First-principles data

compound & symmetry & system & method & remark & result \\
\hline
copper & No. 225 & (111)[11-2] shear at a constant hydrostatic pressure of 8 GPa, other stress components relaxed, stress and strain relative to the hydrostatic state & RPBE & - & true shear stress τ at γ = 15.8% 2.26 GPa; true shear stress τ at γ = 17.5% 2.15 GPa \\
the reaction CH3NC(CH2)NCH3* → CH3NCNCH3* + CH2* on Si-terminated CoSi2(111) precovered with 16.1 Si per nm² & - & 1.12 nm² cell & optB88-vdW//rev-vdW-DF2 & not checked against measurements & ΔE_rxn (species adsorbed separately) 1.11 eV \\
low-density amorphous InGaZnO4 (5.53 g/cm³) & - & Ga atom (bonded to 4 O at 1.80 to 1.90 Å), pristine, quenched model 4 & r²SCAN & such values missed their lab check; a learned potential made the glass & C_Q (e²qQ/h) of ⁷¹Ga -15.4 MHz; quadrupole asymmetry parameter η 0.60 \\
an isolated pair of neutral H and Cs atoms & - & lowest electronic state found & scalar-relativistic r²SCAN & - & ε_HOMO(R = 2 Å) -3.16 eV \\
the gas-phase dissociative ionization e⁻ + InH3(NHMe2) → InH3 + HNMe2⁺ + 2 e⁻ & - & - & r²SCAN-D4//ωB97X-D3(BJ) & not checked against measurements & 0 K thermochemical threshold energy 8.87 eV \\
gas-phase dissociative electron attachment e⁻ + Zr(CH2tBu)Cl3 → ZrCl3 + CH2tBu⁻ & - & - & PBE0-D3(BJ)//ωB97X-D3(BJ) & not checked against measurements & 0 K thermochemical threshold energy 2.87 eV \\
SiGe (space group F-43m) doped with 7.3×10²⁰ cm⁻³ Pb occupying 3.12% of the Ge sublattice & - & ordered alloy, periodically repeated neutral dopants, lattice constants fixed at the undoped r2SCAN values, no SOC & LAK on r²SCAN geometries & not checked against measurements & number of free carriers per dopant atom in the host bands 0.00 \\
the gas-phase reaction HCl + SiF(OSiH3)3 → HF + SiCl(OSiH3)3 & - & second reactant: a molecular model of a fluoride; surface modeled: silica & PW6B95-D3(BJ)//ωB97X-D3(BJ) & not checked against measurements & Δ‡H at 298 K (singlet PES, referenced to separated reactants) 155.6 kJ/mol \\
clean Ir(111) & - & C atom (in C5H5; bonded to H and 2 C, and to Ir of the surface; C-C 1.49 Å, C-surface Ir 2.11 Å) of the adsorbed product of the step RuCp2 → Ru(C5H5)* + C5H5*, adsorbate coverage of 0.98 per nm² & r²SCAN+rVV10 & the product may have lower forms & C-H bond distance 1.09 angstrom; z coordinate relative to the highest non-hydrogen atom of the slab without adsorbate 2.1 angstrom \\
dried non-crystalline SiO2 with strained, surface-exposed Si and free OH at an areal density of 1.4 nm⁻² & - & Cl atom (bonded to Si of the surface) of reacted ZrCl4 (split into Cl3Zr (on O) and Cl (on Si)), adsorbate coverage of 0.69 per nm² & r²SCAN ΔSCF on r²SCAN+rVV10 geometries & not checked against measurements; one small patch, and a learned potential made the glass; the surface is metastable, as it has a lower form; other products may be lower & chemical shift ΔEb of the chlorine 2p3/2 binding energy relative to chlorine bonded to zirconium in ZrCl4 vapour 0.00 eV; ΔBE_initial(Cl 2p3/2) vs. Cl bonded to Zr in ZrCl4(g) 0.17 eV; screening contribution to the Cl 2p3/2 binding energy shift with respect to Cl bound to Zr in gaseous ZrCl4 -0.17 eV \\
scission of surface-bound CH2NC into surface-bound CH2 and CN on the Al/Ir termination of IrAl(110) & - & - & r²SCAN+rVV10//rev-vdW-DF2 & the same calculation in rev-vdW-DF2 missed its lab check & activation energy (Ea) relative to the adsorbed reactant state 0.44 eV \\
wurtzite Al0.83Sc0.17N with In on 16.7% of the cation sites & - & stress-free, one quasi-random Al32Sc8In8N48 cell, lowest unconstrained path found for polarization reversal in 48 formula units & r²SCAN & not checked against measurements & polarization reversal barrier 80.6 meV per formula unit \\
gaseous InC9H23N2O in the saturated vapor over solid In2(C7H17N2O)2(Me)4 (C7H17N2O has SMILES CN(C)CC([O-])CN(C)C) & - & molecular crystal, space group P-1, 1 formula unit per primitive cell, an ordered model of a disordered crystal & rev-vdW-DF2 & this method missed its lab check on differences between like compounds; melting and decomposition are ignored; this method overstates metal-organics' vapor pressures, on average over tenfold; a very soft mode may overstate the entropy and pressure; this functional's sublimation energies depend on the pseudopotentials & mole fraction x at the 1 Torr vapor-pressure temperature 0.087 \\
ZrO2 & Pca21 & As on O's site, on the 4a site with 3 Zr + 1 O neighbours at a mean 2.23 Å, with the pure elements as reservoirs & rev-vdW-DF2 with HSE06 band edges & not checked against measurements & midgap formation energy 8.41 eV; stable charge state q at midgap EF 1 e \\
bare Ru(0001) & - & bis(2,4-dimethylpentadienyl)ruthenium adsorbed on a full inhibitor layer of acetic acid (bound by AcOH → C2H3O2* + ½ H2; 7.6 per nm²), 1.57 nm² cell, gas at 10 Pa & transition-state theory on rev-vdW-DF2//r²SCAN+rVV10 & not checked against measurements; with estimated vibrations & log10 of the equilibrium fractional coverage by the intact molecule at 250 °C, ignoring reactions -11.7 \\
a-In–Ga–Zn–O with cation ratio In:Ga:Zn = 5:1:3 & - & O atom (bonded to 2 In, 1 Ga and 1 Zn at 1.84 to 2.44 Å), pristine, quenched model 2 & LAK on r²SCAN geometries & such values missed their lab check; a learned potential made the glass & oxygen-17 quadrupolar coupling C_Q -3.76 MHz \\
IrOF⁻ + F dissociation channel of electron attachment to an isolated IrOF2 molecule & - & - & PBE0-D3(BJ)//ωB97X-D3(BJ) & not checked against measurements & 0 K thermochemical threshold energy 0.86 eV \\
tungsten & No. 229 & exchange of a solute Ru atom with a neighboring W vacancy, jump distance 2.74 Å, fractional displacement (0.5, 0.5, 0.5) & LAK + a wind-force scattering model & the same calculation in r2SCAN missed its lab check; its sign is often wrong in transition metals & K (= Z*w·ρ, j ∥ jump direction, negative along the electron flow) -413 μΩ·cm \\
amorphous In-Ga-Zn oxide (In:Ga:Zn = 2:1:1) & - & Zn atom (bonded to 4 O; 3.58 Å from the defect) at an O vacancy (charge +2; the missing O was bonded to 1 In and 2 Ga; nearest metals Ga at 2.3 Å, In at 2.5 Å, Ga at 2.6 Å, In at 3.1 Å and In at 3.6 Å) & LAK on r²SCAN geometries & such values missed their lab check; a learned potential made the glass & ⁶⁷Zn NMR quadrupolar coupling parameter C_Q 33.5 MHz \\
amorphous In-Ga-Zn oxide (In:Ga:Zn = 2:1:2) & - & O atom (bonded to 3 In and 1 Zn; to 2 In and 1 Zn without the defect; 2.61 Å from the defect) at interstitial H (charge -1; as H on metal; nearest metals In at 1.8 Å, Zn at 1.8 Å, In at 3.0 Å, Zn at 3.1 Å and Zn at 3.2 Å) & r²SCAN & such values missed their lab check; a learned potential made the glass; usually not the lowest form at this charge; the sign means little, as η is near 1 & oxygen-17 quadrupolar coupling C_Q 2.42 MHz; quadrupole asymmetry parameter η 0.91 \\
amorphous Ga-Zn mixed oxide with a molar Ga-to-Zn ratio of 2:1 & - & Ga atom (neighbours O at 1.77, 1.83 and 1.83 Å; H at 1.73 Å; nearest metal Zn at 2.73 Å; 1.73 Å from the defect) at an O vacancy holding two H (charge +1; as two H on metals; the missing O was bonded to 2 Ga and 1 Zn; nearest metals Zn at 1.8 Å, Ga at 1.9 Å, Ga at 2.2 Å, Ga at 3.0 Å and Ga at 3.3 Å) & HSE06 on r²SCAN geometries & a learned potential made the glass; the structure isn't a minimum in HSE06; this method's Ga and In couplings were 30 to 70% too small in two measured radicals; the isotropic part lacks core polarization; this form is never the stable one in HSE06 & ⁶⁹Ga isotropic hyperfine coupling constant -39.3 MHz; ⁶⁹Ga principal hyperfine coupling (smallest in magnitude) 14.1 MHz; intermediate-magnitude principal component of the gallium-69 hyperfine interaction -63.9 MHz; ⁶⁹Ga hyperfine coupling Azz (largest-magnitude principal value) -68.0 MHz \\
tetragonal strontium titanate & No. 140 & Ti-site vacancy, charge -1, spin 1/2, about C1 symmetry, nucleus: O with 1 O at 1.32 Å, 1 Ti at 2.39 Å and 4 Sr at 2.74 to 2.84 Å, 1.32 Å from the atom with the most spin & PBEsol on HSE06 geometries & this charge is never the stable one; the state is in doubt; some of the distortion may be the host's own; the sign means little, as η is near 1 & electric quadrupole interaction constant eQV_zz/h of O-17 13.6 MHz \\
a-In–Ga–Zn–O with cation ratio In:Ga:Zn = 2:2:1 & - & In atom (neighbours O at 2.12, 2.16, 2.16 and 2.18 Å; H at 1.75 Å; nearest metal Ga at 3.24 Å; 1.75 Å from the defect) at interstitial H (charge -1; as H on metal; nearest metals In at 1.7 Å, Ga at 2.5 Å, Ga at 2.6 Å, Zn at 3.2 Å and Ga at 3.3 Å) & r²SCAN & not checked against measurements; a learned potential made the glass; usually not the lowest form at this charge; includes a lasting rearrangement of the glass; without the cell's charged background, about 0.2 eV higher per unit of positive charge; with the core hole its sign may differ & In 1s binding energy shift in the initial-state approximation, relative to the In mean in the pristine film -0.26 eV; In 1s BE shift (initial state only, same atom, defective minus pristine) -0.37 eV \\
hydroxyl-covered (0001) face of alpha-Al2O3 with 15.3 bridged OH groups/nm² & - & band of the Al-O stretch of OH bonded to two Al and Hf (mixed with the motion of the slab's own bonds; bend of OH bonded to two Al; the lower in wavenumber of 2 such; one mode per cell) at the reacting site after the step O-H* + O-HfCl3* → (O)2HfCl2* + HCl (earlier: HfCl4 binds at O-H and loses Cl as HCl), cell covering 1.4 square nanometres & rev-vdW-DF2 & the product may have lower forms & mean bond distance of the stretching bonds 1.883 angstrom \\